Computed values

A Zn atom (bonded to 4 O; 3.74 Å from the defect) at an O vacancy holding two H (charge +2; as one H on metal and a hydroxyl; the missing O was bonded to 2 In and 1 Zn; nearest metals In at 2.1 Å, In at 2.1 Å, Zn at 2.6 Å, Zn at 3.6 Å and Zn at 3.6 Å) in low-density amorphous InGaZnO4 (5.53 g/cm³) was studied in HSE06 on r²SCAN geometries (remark: such values missed their lab check; a learned potential made the glass), where its quadrupole coupling C_Q of ⁶⁷Zn equals 27.0 MHz.